DFT results

r2SCAN+rVV10 gives Li2ZnSiTe4 (space group I-42m) a total magnetic moment per atom of 0.0 Bohr magnetons per atom.
optB86b-vdW gives Zr₂HIBr₅ (space group No. 38) an atomic volume of 29 Å³/atom.